spinel hafnium(IV) nitride by HSE06 hybrid DFT => calculated band gap 1.9 eV; vs expt.: Hf3N4 (cubic Th3P4 type, I-43d): band gap 1.8 eV (nearly direct; spectroscopy combined with theory, soft X-ray spectroscopy)
Ca2Ni3As (space group R-3m, #166) by optB88-vdW => calculated band gap 0.0 eV